Calculated properties

Task: estimate the r2SCAN+rVV10 result for YRh₃Si₂ (P6/mmm).
Answer: formation energy from the elements -1.08 eV per atom

Task: estimate the r2SCAN result for ZnPd(CN)₄ (I4̄m2).
Answer: formation energy from the elements 0.21 eV per atom

Task: estimate the r2SCAN+rVV10 result for Zr2CoIrBi2 (P-4m2).
Answer: formation energy from the elements -0.59 eV per atom

Task: estimate the r2SCAN result for CuAsP (P2₁/c).
Answer: formation energy from the elements -0.08 eV per atom

Q: What does r2SCAN give for MnZrN₂ (P2/c)?
A: The formation energy from the elements is -1.24 eV per atom.

Q: What does r2SCAN+rVV10 give for Rb2AgVS4 (Fddd)?
A: The formation energy from the elements is -1.12 eV per atom.

Task: estimate the r2SCAN result for LiBO₂ (lithium metaborate) (Pna2₁).
Answer: formation energy from the elements -2.56 eV per atom
Experiment gives LiBO2 (monoclinic, P21/c) a formation enthalpy of -1019.2 kJ/mol (298 K).

Q: What does r2SCAN give for Rb₄CaF₆ (R3̄c)?
A: The formation energy from the elements is -3.24 eV per atom.

Task: estimate the r2SCAN result for SrLaPt₂Sb₂ (P3̄m1).
Answer: formation energy from the elements -1.22 eV per atom

Task: estimate the r2SCAN result for Ta₂MoB₄ (Immm).
Answer: formation energy from the elements -0.64 eV per atom

Q: What does r2SCAN give for ScAl(BO3)2 (R-3)?
A: The formation energy from the elements is -3.12 eV per atom.

Task: estimate the r2SCAN+rVV10 result for BeCO₃ (beryllium carbonate) (P1).
Answer: formation energy from the elements -1.98 eV per atom
Experimentally, BeCO3 (phase not stated) has a formation enthalpy of -245 kcal/mol, or -2.12 eV/atom (298.15 K).

Q: What does r2SCAN give for GeBr2 (P-3m1)?
A: The formation energy from the elements is -0.55 eV per atom.

Q: What does r2SCAN+rVV10 give for Cs₂PdAt₆ (I4/mmm)?
A: The formation energy from the elements is -0.79 eV per atom.

Task: estimate the r2SCAN+D4 result for Ge(NH₃)Br₂ (Cm).
Answer: formation energy from the elements -0.54 eV per atom

Task: estimate the r2SCAN+rVV10 result for BiSbF₆ (R3).
Answer: formation energy from the elements -2.53 eV per atom

Q: What does r2SCAN give for Mg₂SbN₃ (C2/m)?
A: The formation energy from the elements is -0.53 eV per atom.

Task: estimate the r2SCAN result for KAuF6 (R-3).
Answer: formation energy from the elements -1.70 eV per atom

Task: estimate the r2SCAN result for Sr2PdC3 (P2/m).
Answer: formation energy from the elements -0.19 eV per atom

Q: What does r2SCAN give for LaNi₅Sb₃ (Pmm2)?
A: The formation energy from the elements is -0.41 eV per atom.

Task: estimate the BEEF-vdW result for SrPr₄Pt₅ (Cmcm).
Answer: formation energy from the elements -1.07 eV per atom

Task: estimate the r2SCAN+rVV10 result for Sr₂HgPb (I4/mmm).
Answer: formation energy from the elements -0.69 eV per atom

Task: estimate the r2SCAN result for Ti₅Al₂C₂N (R3̄m).
Answer: formation energy from the elements -1.04 eV per atom

Q: What does r2SCAN+rVV10 give for Cs₂KYF₆ (Fm3̄m)?
A: The formation energy from the elements is -3.64 eV per atom.

Q: What does HSE06 give for Ca₂SbH (Cmcm)?
A: The formation energy from the elements is -0.98 eV per atom.

Task: estimate the r2SCAN result for ZrTiS4 (P2/m).
Answer: formation energy from the elements -1.62 eV per atom

Q: What does r2SCAN give for ThRuC₂ (Amm2)?
A: The formation energy from the elements is -0.29 eV per atom.

Q: What does r2SCAN give for HoNb₂₁O₅₄ (P2)?
A: The formation energy from the elements is -2.91 eV per atom.

Task: estimate the r2SCAN+rVV10 result for RbCdIn₇ (P4/mmm).
Answer: formation energy from the elements -0.07 eV per atom

Q: What does r2SCAN+rVV10 give for K₂Na₂BeP₂ (R3̄m)?
A: The formation energy from the elements is -0.48 eV per atom.

Task: estimate the r2SCAN+rVV10 result for KSnBiAs₂ (R3m).
Answer: formation energy from the elements -0.34 eV per atom

Task: estimate the r2SCAN result for Ti₂Rh₆B (Fm3̄m).
Answer: formation energy from the elements -0.73 eV per atom